Simulation summary

When the band of the Hf-O stretch of O bonded to Hf and three Mg (mixed with the Mg-O stretch of O bonded to Hf and three Mg; skeletal bend at Mg bonded to six O; one mode per cell) at the reacting site after the step O-H* + HfCl4 → O-HfCl3* + HCl on hydroxylated MgO(111), with 13.1 bridging OH per nm² (cell area 0.9 nm²) is calculated with rev-vdW-DF2 (remark: such values missed their lab check in r2SCAN+rVV10; the product may have lower forms), the harmonic frequency is 697 cm^-1. We ran rev-vdW-DF2 on an ordered monolayer of the alkyne C8H6 (R-C≡CH → RCC* + ½ H2, R = phenyl) on adsorbate-free Ni(111) surface (surface density 4.81 molecules per nm², 2 in each cell) (remark: this kind of calculation missed its lab check) and found that its adlayer thickness from the outermost atom of the uncoated surface to that of the adsorbates, disregarding hydrogen is 5.7 Å.